C1 N1 Zr2 in #166 by r2SCAN => volume 12.6 Å³ per atom
magnesium vanadium oxide (MgV2O5) in #63 by G0W0 from HSE06 => least direct gap within one spin by G0W0 from HSE06 4.76 eV, splitting of the conduction edge between the spins by G0W0 from HSE06 0.00 eV, band gap by G0W0 from HSE06 4.74 eV, splitting of the valence edge between the spins by G0W0 from HSE06 0.00 eV